rock-salt magnesium oxide, Cd substitutional on Mg (Cd_Mg), neutral by hybrid DFT (HSE06) => distance from Cd to O (the 6 nearest O) 2.22 Å, stretching force constant between Cd and O (the 6 nearest O) 5.6 eV/Å²